Calculated properties

monoclinic LaAuO2(SeO4) (space group C2/m, no. 12) | r2SCAN+rVV10 | net spin moment 0.0 μB/atom
tetragonal KAuTe2 (space group P4/mbm, no. 127), spin polarization neglected | r2SCAN+rVV10 | D_calc 6.24 g/cm3 | atomization energy per atom 3.02 eV atom⁻¹
rhombohedral Cu2MnTe2 (space group R-3m, no. 166), transition: Néel | r2SCAN+rVV10 fit to orders | Curie-Weiss temperature from energy mapping -1954 K
Rb4BiSnI3 (space group R3m) | r2SCAN with spin-orbit coupling | r2SCAN VBM valley splitting 0.000 meV